Computed values

| compound | space group | system | method | remark | result |
|---|---|---|---|---|---|
| AlPtCoTi | I-4m2 | - | DFT (PBEsol) | - | V/N 13.4 Å^3/atom |
| triclinic BaCaHgP₂ (barium calcium mercury phosphide) | P1 | P1 ordering, 64% unlike pairs | DFT (PBEsol) | - | formation enthalpy -0.85 eV per atom |
| CdMnSi | P4/nmm | - | rVV10 | not the ground state | formation enthalpy 0.05 eV per atom |
| Ti<sub>3</sub>VS<sub>4</sub>Te<sub>4</sub> | P3m1 | same cell size and shape as VSn<sub>3</sub>S<sub>4</sub>Te<sub>4</sub> | DFT-LDA | - | maximum atom-resolved spin moment 1.440 μB |
| Ga<sub>2</sub>TeSe | Ima2 | - | DFT (r2SCAN) | - | V/N 26.6 Å^3/atom |
| LaNiSb | P63/mmc | +2.4% biaxial strain in the (10-10) plane | DFT (r2SCAN) | - | V/N 24.3 Å^3/atom |
| Zn<sub>6</sub>HfY<sub>5</sub> | Immm | - | DFT (r2SCAN) | - | cell length a 4.972 Å; b 6.981 Å; c-axis length 14.95 Å; calculated density 6.499 g cm⁻³; average nearest-neighbour interatomic distance 2.940 Å |
| AlTi<sub>7</sub>N<sub>2</sub> | Fm-3m | - | DFT (r2SCAN) | - | calculated VBM–CBM gap 0.00 eV |